aqueous [InF2(H2O)4]⁺, octahedral, singlet | B3LYP-D4/C-PCM with 12 explicit outer waters | average bond distance r(In–F) 2.124 Å | mean In–O(H2O) bond length 2.191 Å | number of H-bonds donated by the solute to the outer waters 8 | number of H-bonds accepted from outer-shell waters 5